[PBEsol] ordered LiZnAs0.75P0.25 [P-43m, no. 215]: theoretical band gap = 0.89 eV
[WC] B2 AuZn [Pm-3m, no. 221], ε_[111] = +0.5%, uniaxial: theoretical band gap = 0.00 eV; vs measured: unstrained AuZn (CsCl type, Pm-3m): band gap 0 eV (a metal, no gap)